First-principles data

tetragonal AlZn2Y3 [P4/mmm, no. 123] | DFT (r2SCAN) | ε2 at 3 eV excluding the intraband (Drude) term 15 | ε2 at 5 eV excluding the intraband (Drude) term 4.5
monoclinic TiZrCa2O6 [P2_1/c, no. 14] | DFT (r2SCAN) | VB1–VB2 splitting 0.00 eV
monoclinic Sn2UK2S6 [C2/m, no. 12] | r2SCAN+rVV10 | electron DOS effective mass 30 m0 | electron effective density of states (Nc) at 300 K 4.1e+21 cm^-3 | energy difference between the first and second conduction bands 0.16 eV | valence-band hole effective mass 1.3 m0 | hole density-of-states effective mass 4.6 m0 | effective valence band density of states (300 K) 2.5e+20 cm^-3
Ca5Cu [Pmma] | DFT (r2SCAN) | heat of formation 0.0 eV per atom
monoclinic C6O2F4 [P2_1/c, no. 14] | r2SCAN+rVV10 shifted to the HSE06 gap | optical absorption edge at 1 μm⁻¹ (direct transitions only) 2.77 eV | calculated absorption edge offset above Eg 0.03 eV | optical absorption edge at 10 μm⁻¹ (direct transitions only) 3.42 eV | α_dir(589 nm) 0.00 per μm | ideal solar conversion efficiency of a 0.5 micron thick PV cell without phonon-assisted absorption 7.4 %
orthorhombic CoMnB [Fmmm, no. 69] | DFT (r2SCAN) | heat of formation -0.2 eV per atom
orthorhombic SnIn4Ag [Fddd, no. 70] | DFT (r2SCAN) | ratio of absorption cross-section to particle volume for a small sphere suspended in water at wavelengths of 400 to 700 nm 5.6 μm²/μm³ | ratio of absorption cross-section to particle volume for a small sphere suspended in water at wavelengths of 700 to 1350 nm 1.3 μm²/μm³
rhombohedral C12H30Cl3CoN6 [R-3, no. 148] | r2SCAN+rVV10 | magnitude of the Co quadrupole coupling constant 23.2 MHz | frequency of the uppermost Co NQR line 4.96 MHz
rhombohedral Nb3Br8 [R-3m, no. 166] | r2SCAN+rVV10 | EFG tensor eigenvalue Vzz for Nb 2.79 ×10²¹ V/m² | asymmetry parameter η of the Nb EFG tensor 0.95 | magnitude of the Nb quadrupole coupling constant 21.6 MHz | frequency of the uppermost Nb NQR line 3.32 MHz
tetragonal SnMgEr [I4/mmm, no. 139] | DFT (r2SCAN) | reflectance at 450 nm 44 % | reflectance at 550 nm 47 % | reflectance at 633 nm 44 % | reflectance at 650 nm 43 %
monoclinic PaTlBr6 [C2/m, no. 12] | r2SCAN+rVV10 | effective valence band density of states (300 K) 1.8e+20 cm^-3 | VB1–VB2 splitting 0.06 eV
cubic RuHoBa2O6 [Fm-3m, no. 225] | DFT (r2SCAN) | θCW without 4f moments -272 K